Calculated properties

[DFT-PBEsol] GeTi3O8 [Immm]: volume = 10 Å³ per atom
[DFT-PBE] Fe4Co3Ni [P4/mmm, No. 123], P4/mmm ordered phase, 33% dissimilar pairs: volume = 11 Å³ per atom
[DFT-PBEsol] ZrTi2N3 [C2/m], C2/m order: volume = 10 Å³ per atom
[rVV10] ThCo2 [P6/mmm, No. 191]: volume = 18 Å³ per atom